Simulation summary

At the PET-MAD-S 1.6 (machine-learned potential) level, orthorhombic InS (Pnnm) (-1.5% biaxial strain in the (001) plane) (remark: doubtful: it relaxed to a cell whose proportions differ from the given one's by over 8%) shows an energy relative to the unstrained cell of 3.375 meV/atom and a mean in-plane stress, positive in tension of -1.501 GPa.

According to MACE-MPA-0 (machine-learned potential), Co7W (Pmm2) has a bulk modulus of 218 GPa.